r2SCAN+rVV10 gives the (110) face of B2 FeV (16.1 Å thick film) (remark: doubtful: it includes the strain energy of another functional's geometry) a specific surface energy of 2.8 J m⁻².

DFT-PBEsol predicts that the (001) surface of B20 NiSi (P213) (4.5 Å film) has a work function Φ of 4.8 eV. When NiSi (Pnma) is measured, the work function is 4.84 eV (approximate value).